Q: What does r2SCAN meta-GGA give for Lu6AlGaN2 [Fm-3m]?
A: The lowest Γ-point phonon frequency excluding acoustic modes (imaginary reported as negative) is 38.12 cm-1.

Task: estimate the HSE06 hybrid DFT result for NbW3Al4 [No. 6].
Answer: lowest Γ-point phonon frequency excluding acoustic modes (imaginary reported as negative) 85.76 cm-1

Q: What does HSE06 hybrid DFT give for CaIn2O4 [No. 227] (-3.6% biaxial strain parallel to (001), zero out-of-plane strain)?
A: The lowest Γ-point phonon frequency excluding acoustic modes (imaginary reported as negative) is 85.12 cm-1.

Task: estimate the DFT (PBEsol) result for RbSr2O6At [No. 148].
Answer: lowest Γ-point phonon frequency excluding acoustic modes (imaginary reported as negative) 82.72 cm-1, relative permittivity εr (electronic contribution, averaged over directions) 3.592, n_avg (long-wavelength limit, mean over directions) 1.895 and linear birefringence (e-ray index minus o-ray index) 0.055

Q: What does rVV10 give for SnSe [No. 42] (under 3 GPa)?
A: The lowest Γ-point phonon frequency excluding acoustic modes (imaginary reported as negative) is 38.25 cm-1.

Q: What does SevenNet-l3i5 (machine-learned potential) give for TiTaRe2 [Pmmm]?
A: The lowest Γ-point phonon frequency excluding acoustic modes (imaginary reported as negative) is 58.99 cm-1.

Q: What does SG4 give for MgRuGa [No. 47] (+1.6% (100) biaxial strain)?
A: The lowest Γ-point phonon frequency excluding acoustic modes (imaginary reported as negative) is 137.1 cm-1.

Q: What does Stillinger-Weber (force field) give for Cd2HgZn3Te6 [No. 156]?
A: The lowest Γ-point phonon frequency excluding acoustic modes (imaginary reported as negative) is 22.04 cm-1.

Task: estimate the r2SCAN meta-GGA result for Co2RhAl3 [No. 65].
Answer: lowest Γ-point phonon frequency excluding acoustic modes (imaginary reported as negative) 156.0 cm-1

Q: What does rVV10 give for SnBi2Se2Te2 [R3m] (-1.6% biaxial strain in the (0001) plane)?
A: The lowest Γ-point phonon frequency excluding acoustic modes (imaginary reported as negative) is 30.25 cm-1.

Task: estimate the r2SCAN meta-GGA result for Na3GaP2O8 [No. 12].
Answer: lowest Γ-point phonon frequency excluding acoustic modes (imaginary reported as negative) 75.56 cm-1, relative permittivity εr (electronic contribution, averaged over directions) 2.625 and n_avg (long-wavelength limit, mean over directions) 1.620

Task: estimate the DFT (PBEsol) result for cubic ZrO2 [Fm-3m].
Answer: lowest Γ-point phonon frequency excluding acoustic modes (imaginary reported as negative) 247.4 cm-1, relative permittivity εr (electronic contribution, averaged over directions) 5.848, n_avg (long-wavelength limit, mean over directions) 2.418 and linear birefringence (e-ray index minus o-ray index) 0.000
In experiments on it, the electronic permittivity is 4.8 (cubic) and the refractive index is 2.17 (cubic). In experiments on ZrO2 (baddeleyite, P21/c), the size of the birefringence is 0.07 (single crystal, at 589 nm).

Q: What does DFT (PBEsol) give for CaNi2Al [No. 166]?
A: The lowest Γ-point phonon frequency excluding acoustic modes (imaginary reported as negative) is 118.0 cm-1, the phonon-induced electrical resistivity parallel to the basal plane at 300 K is 7.780 μΩ-cm, the e-ph resistivity at 300 K (I ∥ c) is 37.31 μΩ-cm, the total EPC strength λ is 0.277 and the average distance an electron travels between collisions at 300 K is 9.710 nm.

Task: estimate the SevenNet-0 (machine-learned potential) result for SrZn3Ag2 [No. 191].
Answer: lowest Γ-point phonon frequency excluding acoustic modes (imaginary reported as negative) 51.22 cm-1

Q: What does HSE06 hybrid DFT give for AuSnSb2 [No. 65] (under 2 GPa)?
A: The lowest Γ-point phonon frequency excluding acoustic modes (imaginary reported as negative) is 59.24 cm-1.

Task: estimate the DFT (PBEsol) result for Ca4SnAs [P4/mmm].
Answer: lowest Γ-point phonon frequency excluding acoustic modes (imaginary reported as negative) 89.53 cm-1, phonon-induced electrical resistivity parallel to the basal plane at 300 K 40.99 μΩ-cm, e-ph resistivity at 300 K (I ∥ c) 30.74 μΩ-cm, total EPC strength λ 0.177 and average distance an electron travels between collisions at 300 K 9.659 nm

Q: What does PET-OMat-S (machine-learned potential) give for Mg2YN [No. 166]?
A: The lowest Γ-point phonon frequency excluding acoustic modes (imaginary reported as negative) is 62.62 cm-1.

Q: What does rev-vdW-DF2 give for TaPt2 [Immm]?
A: The lowest Γ-point phonon frequency excluding acoustic modes (imaginary reported as negative) is 108.8 cm-1.

Task: estimate the PET-MAD-S 1.6 (machine-learned potential) result for TiIn3 [No. 139].
Answer: lowest Γ-point phonon frequency excluding acoustic modes (imaginary reported as negative) 86.39 cm-1

Q: What does DFT (PBEsol) give for Zr6AgP2 [No. 189]?
A: The lowest Γ-point phonon frequency excluding acoustic modes (imaginary reported as negative) is 95.11 cm-1, the phonon-induced electrical resistivity parallel to the basal plane at 300 K is 105.9 μΩ-cm, the e-ph resistivity at 300 K (I ∥ c) is 47.40 μΩ-cm, the total EPC strength λ is 0.652 and the average distance an electron travels between collisions at 300 K is 2.419 nm.

Task: estimate the PET-OMat-S (machine-learned potential) result for Fe2Co [No. 164] (-1.5% (0001) biaxial strain).
Answer: lowest Γ-point phonon frequency excluding acoustic modes (imaginary reported as negative) 199.7 cm-1

Q: What does PET-OMat-S (machine-learned potential) give for TaIr [No. 63]?
A: The lowest Γ-point phonon frequency excluding acoustic modes (imaginary reported as negative) is 93.02 cm-1.

Task: estimate the rVV10 result for MoSSe [No. 31].
Answer: lowest Γ-point phonon frequency excluding acoustic modes (imaginary reported as negative) 22.55 cm-1

Q: What does r2SCAN meta-GGA give for L12 Ni3Ge (uniaxial strain ∥ [111]: +0.8%)?
A: The lowest Γ-point phonon frequency excluding acoustic modes (imaginary reported as negative) is 164.9 cm-1.